| Compound | Symmetry | System | Functional | Remark | Surface energy [J/m²] |
|---|---|---|---|---|---|
| Mn2AuN | R-3m | (11-20) surface, 5.7 Å film | DFT (PBEsol) | - | 1.9 |
| RbTmO2 | R-3m | (11-20) surface, 3.4 Å film | HSE06 hybrid DFT | doubtful: it includes the strain energy of another functional's geometry | 0.0 |
| cubic WRu<sub>2</sub>Zn (110) | Fm-3m | film 6.4 angstroms in thickness | r2SCAN meta-GGA | - | 2.7 |
| cubic CaInF<sub>6</sub> (001) | Fm-3m | film 8.6 angstroms in thickness | HSE06 hybrid DFT | doubtful: it includes the strain energy of another functional's geometry | 0.3 |